Crystal	Symmetry	Method	Remark	Energy of mixing from Ti2MoSeTe5 and Ti2WSeTe5 in the Cm structure [meV/atom]
Ti4MoWSe2Te10	Cm	SevenNet-l3i5 (machine-learned potential)	doubtful: it includes the strain energy of another functional's geometry	0.104